At the r2SCAN+rVV10 level, Ca2 Ga3 Si1 (Pmm2) shows an elongation of the Wulff shape of 1.02, a flatness of the equilibrium crystal habit of 1.07, a mean specific surface energy of the Wulff polyhedron of 1.07 J/m², a formation energy at a particle size of 5 nm of -0.394 eV/atom and a degree of sphericity of the equilibrium crystal habit of 0.94.

At the DFT (r2SCAN) level, interstitial He in Ti2TaC2 (C2/c) shows a He binding energy (one added atom) of -2.90 eV, a partial atomic volume of a single added He atom of 4.5 Å3 and a total magnetic moment of the cell with one extra He atom relative to the pristine cell of 0.00 Bohr magnetons.

At the DFT (LDA) level, Cu2 O4 Sc1 (C2/c) (compare: mixture) shows a V_0 (LDA) of 9.43 Å3/atom, an energy of formation ΔE_f (DFT-LDA) of -1.902 eV/atom and a maximum atomic moment m_max within the LDA of 0.22 Bohr magnetons.

At the DFT (r2SCAN) level, Ca3 Fe4 O24 V6 (P-1) shows a net magnetization of 0.0 Bohr magnetons per atom.

At the DFT (r2SCAN) level, Ta2SiAs3 (P-4m2) shows a K_0 of 157 GPa.

At the r2SCAN+rVV10 level, LiTa3O8 (C2/c) shows a calculated band gap of 3.9 eV.

According to DFT (r2SCAN), Zr4Pt2N (Fd-3m) has an average volume per atom of 18 Å3/atom.

At the derived from HSE06, and from the study of self-trapping (r2SCAN+rVV10, with the carrier's self-interaction removed), with any spin-orbit correction level, O9 Te2 V2 (Fdd2) shows a calculated band gap (including any spin-orbit correction) minus the self-trapped hole level depth of 2.53 eV.

According to DFT (r2SCAN), Sr2Fe2O7 (Fd-3m) (remark: the magnetic order is undecided) has a net magnetization of 0.5 Bohr magnetons per atom.

According to DFT (r2SCAN), Hf1 Os1 Sb1 (F-43m) has a shear modulus μ of 58 GPa and a Young's modulus (Y) of 156 GPa.

According to HSEsol, LiPb11Sn4Te16 (Cm) (no spin) has an enthalpy of formation of -0.4 eV/atom.

According to HSE06+D3, Al1 Sb1 Te1 Zn1 (R3m) has a calculated band gap of 2.2 eV.